Simulation summary

BEEF-vdW predicts that substitutional Pd on the Pt site (site 3 of 3) in orthorhombic CuLa4Pt3 [Pmm2, no. 25] (1 in 12) has a density of states within about 0.4 eV of the Fermi level of 0.844 states/eV per atom.

DFT (r2SCAN) predicts that tetragonal Ni3Ta2 [P4/nmm, no. 129] has a density of states within about 0.4 eV of the Fermi level of 0.462 states/eV per atom.

DFT (LDA) gives LiUN2 [I41/amd] a density of states within about 0.4 eV of the Fermi level of 1.022 states/eV per atom, a spin polarisation near the Fermi level of 58.41 % and a largest spin moment on one atom of 0.785 μB.

DFT (LDA) gives orthorhombic Mg5PtY [Cmcm, no. 63] a density of states within about 0.4 eV of the Fermi level of 0.487 states/eV per atom.

hybrid DFT (HSE06) predicts that substitutional Au on the Co site (site 1 of 2) in tetragonal Al4Co2CuRu [P4/mmm, no. 123] (1 in 8) has a density of states within about 0.4 eV of the Fermi level of 0.214 states/eV per atom.

AM05 gives monoclinic MoPdSe4 [P21/c, no. 14] a density of states within about 0.4 eV of the Fermi level of 0.598 states/eV per atom.

HISS gives a neutral Ag vacancy in hexagonal Ag3LaZn2 [P6/mmm, no. 191] (36-atom cell) a density of states within about 0.4 eV of the Fermi level of 0.465 states/eV per atom.

HISS predicts that substitutional Sr on the Ba site in tetragonal Ba2CuPd4Sn3 [P-4m2, no. 115] (1 in 8) has a density of states within about 0.4 eV of the Fermi level of 0.446 states/eV per atom.

GFN1-xTB (tight binding) gives Te substituting for Se (site 4 of 4) in TaMo3Se8 [P-6m2] (1 in 24) (remark: doubtful: it relaxed to a cell whose proportions differ from the given one's by over 8%) a density of states within about 0.4 eV of the Fermi level of 0.328 states/eV per atom.

DFT (PBEsol) predicts that a neutral C interstitial in Ni6In2BiSb [P-6m2] (30-atom cell) has a density of states within about 0.4 eV of the Fermi level of 0.564 states/eV per atom.

DFT (PBEsol) gives substitutional vanadium on the Hf site in trigonal As2CrHf [P-3m1, no. 164] (1 in 8) a density of states within about 0.4 eV of the Fermi level of 0.509 states/eV per atom, a spin polarisation near the Fermi level of 0.91 %, a net spin moment of the cell of 0.848 μB and a largest spin moment on one atom of 2.532 μB.

v2-sregTM gives cubic AuCo4Sc [F-43m, no. 216] a density of states within about 0.4 eV of the Fermi level of 1.069 states/eV per atom, a spin polarisation near the Fermi level of -71.13 % and a largest spin moment on one atom of 1.598 μB.